Task: estimate the r2SCAN with semicore states result for an O atom (bonded to 2 Ga and 1 Zn at 1.89 to 1.97 Å) in amorphous InGaZnO4 with a low mass density of 5.53 g cm⁻³ (defect-free, quenched sample 7) (remark: such values missed their lab check; a learned potential made the glass).
Answer: ¹⁷O quadrupole coupling C_Q (eQV_zz/h) 5.08 MHz